m-zirconium oxide, In_Zr, charge +1, spin 1, about C1 symmetry, nucleus: O with 2 Zr at 2.17 to 2.32 Å and 1 In at 2.21 Å, with the most spin by PBEsol on HSE06 geometries (remark: a lower, rearranged state exists) → isotropic ¹⁷O hyperfine coupling a -10.4 MHz, axial ¹⁷O hyperfine coupling b (A∥ = a + 2b) -35.8 MHz, quadrupole coupling eQVzz/h of ¹⁷O -6.91 MHz, net spin on the atom (in its Voronoi cell) 0.549 electrons
corundum (aluminium oxide), (Ge_Al + Ge_Al) complex, charge +1, spin 1/2, about C3 symmetry, nucleus: O with 3 Al at 1.85 to 2.00 Å and 1 Ge at 1.89 Å, 1.89 Å from the atom with the most spin, mean of 3 alike by DD-PBE0 on HSE06 geometries (remark: this charge is never the stable one) → isotropic ¹⁷O hyperfine coupling a -128 MHz, axial ¹⁷O hyperfine coupling b (A∥ = a + 2b) -19.1 MHz, net spin on the atom (in its Voronoi cell) 0.110 electrons
monoclinic hafnium dioxide, (Ta_Hf + Si_Hf) complex, charge 0, spin 1/2, about C1 symmetry, nucleus: O with 1 Si at 1.70 Å and 2 Hf at 2.13 Å, 1.7 Å from the atom with the most spin by PBEsol on HSE06 geometries → isotropic ¹⁷O hyperfine coupling a -25.7 MHz, axial ¹⁷O hyperfine coupling b (A∥ = a + 2b) -6.91 MHz, quadrupole coupling eQVzz/h of ¹⁷O 2.28 MHz, net spin on the atom (in its Voronoi cell) 0.043 electrons